Computed values

[LAK on r2SCAN geometries] amorphous InGaZnO4, O atom (neighbours Zn at 1.87 Å (which has 4 O), Zn at 1.87 Å (3 O), In at 2.05 Å (5 O); 2.54 Å from the defect) at an O vacancy (charge +2; the missing O was bonded to 1 In, 1 Ga and 1 Zn; nearest metals In at 2.1 Å, Zn at 2.2 Å, Ga at 2.4 Å, Zn at 2.9 Å and Zn at 3.0 Å) (remark: such values missed their lab check; a learned potential made the glass): ¹⁷O quadrupole coupling C_Q (eQV_zz/h) = 4.90 MHz, electric field gradient asymmetry parameter = 0.25